When the reaction Ge-H* + Zr(NMe2)4 → Ge-NMe2* + ZrH(NMe2)3 (ligand's swap with surface hydrogen) on Ge(100)-(2×1)-H with singly H-terminated dimer atoms (lateral cell area of 1.28 nm²) is calculated with transition-state theory on rev-vdW-DF2//r2SCAN+rVV10 (remark: not checked against measurements; the products lie above the transition state), the log10 k_ads→TS (k in s⁻¹) at 100 °C is 3.0, the log10 k_ads→TS (k in s⁻¹) at 200 °C is 4.8, the log10 k_ads→TS (k in s⁻¹) at 300 °C is 6.0 and the log10 k_ads→TS (k in s⁻¹) at 400 °C is 6.8.
We ran RPBE//rev-vdW-DF2 on the reaction Rh(EtCp)(cod)* → Rh(cyclo[C(CHCH3)CHCHCHCH])(cod)* + H* on Rh(211) precovered with 7.9 O per nm² (1.78 nm² cell, cod: 1,5-cyclooctadiene) (remark: the barrier may be too high, as the path starts above the reactants' lowest state; the surface itself rearranges; the layer rearranges into a higher form than its reference, and a lower one may exist; it binds differently on the clean surface) and found that its transition-state destabilisation relative to the clean surface, both energies referenced to the gas (positive = less stable) is 0.79 eV.
When Ag diffusing by the vacancy mechanism in orthorhombic titanium disilicide (TiSi₂) in Cmcm, orthorhombic (substituting for Ti, with an Ti vacancy partner, cell setting a < c < b, rich conditions bounded by the elemental phases or by spontaneous vacancy formation, other compounds neglected) is calculated with PBEsol on r2SCAN geometries (remark: the same calculation in r2SCAN missed its lab check; an upper bound; diffusion in real samples may be far faster), the Ti-rich activation energy for diffusion via equilibrium vacancies is 6.94 eV and the Si-rich activation energy for diffusion via equilibrium vacancies is 4.93 eV.
We ran HSE on a Ge vacancy near the interface of pseudomorphic Si on Si0.75Ge0.25(001) (distance into Si₀.₇₅Ge₀.₂₅ from interface 1: 7.5 Å, first coordination shell of 2 Ge and 2 Si) (remark: one site in one model; a nearby site is lower; a lower state of another sort isn't counted; includes a wider rearrangement of the stack; this method missed its lab check) and found that its spacing of the (q/q−1) and (q+1/q) charge transition levels, U_eff = ε(q/q−1) − ε(q+1/q), at q = -1 is 0.27 eV.
When an In atom (bonded to 6 O; 2.95 Å from the defect) at interstitial H (charge +1; as a hydroxyl; nearest metals Ga at 2.4 Å, In at 2.6 Å, In at 2.7 Å, In at 2.9 Å and Ga at 3.1 Å) in amorphous In-Ga oxide (In:Ga = 1:2) is calculated with LAK on r2SCAN geometries (remark: such values missed their lab check, which had only other elements; a learned potential made the glass; the sign means little, as η is near 1), the indium-115 quadrupolar coupling C_Q is -146 MHz.
We ran HSE06 on r2SCAN geometries on an O atom (bonded to 2 In and 1 Ga; 2.99 Å from the defect) at an O vacancy with one H 2.5 Å away (charge -1; as H on metal; the missing O was bonded to 2 In, 1 Ga and 1 Zn; the metals nearest to the vacant site are In at 1.6 Å, Ga at 1.7 Å, Zn at 2.3 Å, In at 2.6 Å and In at 3.5 Å) in a-InGaZnO (In:Ga:Zn = 2:3:1) (remark: such values missed their lab check; a learned potential made the glass; metals trap two of the electrons, and in HSE06 such forms are almost never as stable as charge +1) and found that its ¹⁷O NMR quadrupolar coupling parameter C_Q is 6.52 MHz.
We ran LAK on r2SCAN geometries on an O atom (bonded to 2 In and 1 Ga; 2.34 Å from the defect) at interstitial H (charge -1; as H on metal; nearest metals Ga at 1.6 Å, Ga at 2.9 Å, In at 2.9 Å, In at 3.0 Å and Ga at 3.2 Å) in amorphous indium gallium oxide with an atomic In:Ga ratio of 3:1 (remark: such values missed their lab check; a learned potential made the glass; usually not the lowest form at this charge) and found that its ¹⁷O NMR quadrupolar coupling parameter C_Q is 6.08 MHz.
We ran PBEsol ΔSCF on r2SCAN+rVV10 geometries on a surface O atom (bonded to H and Si, and to Hf of the adsorbate; donating an H bond to O; level with the adsorbate-free surface's top heavy atom) beside intact adsorbed HfCl4 on α-quartz SiO₂(101̄0) bearing 7.6 vicinal Si-OH per nm² (areal coverage of 0.76 per square nanometer) (remark: its lab check passed, but had no case like this) and found that its O 1s core ionization energy (relative to the vacuum level of the surface with no adsorbate, calibrated using one experimental peak) is 538.70 eV and its ΔBE(O 1s) vs. the substrate peak is 0.62 eV.
We ran r²SCAN on a Zn atom (bonded to 4 O; 3.93 Å from the defect) at an O vacancy (charge 0; the missing O was bonded to 1 Ga and 2 Zn; nearest metals Ga at 1.4 Å, Zn at 1.5 Å, Zn at 1.8 Å, Ga at 3.3 Å and Ga at 3.4 Å) in amorphous gallium zinc oxide with an atomic Ga:Zn ratio of 1:1 (remark: not checked against measurements; a learned potential made the glass; with the core hole its sign may differ) and found that its Zn 1s BE shift (initial state only) vs. mean Zn BE of the defect-free film is 0.10 eV and its change in the atom's initial-state Zn 1s binding energy on introducing the defect is -0.01 eV.
When S on O's site next to Sn on Hf's site in monoclinic HfO2 in P21/c (charge +1, spin 1/2, on the O site with 3 Hf at a mean 2.08 Å, about C1 symmetry, nucleus: Hf with 7 O at 2.05 to 2.31 Å and 1 S at 2.88 Å, 2.88 Å from the atom with the most spin) is calculated with PBEsol on HSE06 geometries (remark: this charge is never the stable one; the isotropic part lacks core polarization), the A_iso(¹⁷⁷Hf) is -9.38 MHz and the axial part (A∥ − A_iso)/2 of the ¹⁷⁷Hf hyperfine tensor is 0.27 MHz.
When Ga on Al's site next to Mg on Al's site in theta-Al2O3 in C2/m (charge 0, spin 1/2, on the Al site with 4 O at a mean 1.77 Å and the Al site with 6 O at a mean 1.93 Å, about C1 symmetry, nucleus: Mg with 6 O at 1.96 to 2.13 Å, part of the defect, 2.13 Å from the atom with the most spin) is calculated with PBEsol on HSE06 geometries (remark: HSE06, which gave the structure, may spread the hole too far), the ²⁵Mg nuclear quadrupole coupling constant is 6.03 MHz and the net unpaired spin inside the atomic Voronoi polyhedron is -0.003 electrons.
We ran rev-vdW-DF2 with spin-orbit coupling on parallel bilayer GaS with AbbA BccB stacking (εxx = εyy = +2%, atomic planes listed from the bottom, A/B/C for anions and a/b/c for cations) (remark: not checked against measurements) and found that its theoretical energy band gap is 1.59 eV.